First-principles data

wurtzite AlP [P63mc], (10-10) surface, 16.7 Å film by DFT-PBE → ionisation energy 5.67 eV
InAlPAs [R3m], (11-20) surface, 10.3 Å film by PBE+D3(BJ) → ionisation energy 5.18 eV